Calculated properties

Ru(10-15): SiHOC(CH3)(CHC(CH3)(O))* -> SiOC(CH3)(CHC(CH3)(O))* + H*; RPBE//rev-vdW-DF2 (remark: not checked against measurements; a bond is so stretched that an adsorbate may be little more than its pieces); reaction energy relative to isolated adsorbed species, without coadsorbate interactions -0.68 eV